According to DFT (r2SCAN), orthorhombic VNiAs2 [Pnma] has a V-site V_zz of -1.45 ×10²¹ V/m², an EFG asymmetry (V) of 0.10, a V NQCC (absolute value) of 1.83 MHz, a highest-frequency V NQR line of 0.391 MHz, a Ni-site V_zz of -2.53 ×10²¹ V/m² and an EFG asymmetry (Ni) of 0.40.
At the r²SCAN+U level, trigonal TlFeNpO6 [P-31c] shows a Tl-site V_zz of -10.1 ×10²¹ V/m², an EFG asymmetry (Tl) of 0.10, a Fe-site V_zz of 2.00 ×10²¹ V/m², an EFG asymmetry (Fe) of 0.08, an O-site V_zz of 6.59 ×10²¹ V/m² and an EFG asymmetry (O) of 0.92.
At the DFT (r2SCAN) level, tetragonal PdCrTiO6 [P42nm] shows a Cr-site V_zz of -7.83 ×10²¹ V/m², an EFG asymmetry (Cr) of 0.26, a Cr NQCC (absolute value) of 28.4 MHz, a highest-frequency Cr NQR line of 14.4 MHz, a Ti-site V_zz of 1.96 ×10²¹ V/m² and an EFG asymmetry (Ti) of 0.46.
According to DFT (r2SCAN), tetragonal Y2Pd9Sb [P4/mmm] has an Y-site V_zz of 1.24 ×10²¹ V/m², an EFG asymmetry (Y) of 0.00, a Sb-site V_zz of 0.69 ×10²¹ V/m², an EFG asymmetry (Sb) of 0.00, a Sb NQCC (absolute value) of 9.04 MHz and a highest-frequency Sb NQR line of 2.71 MHz.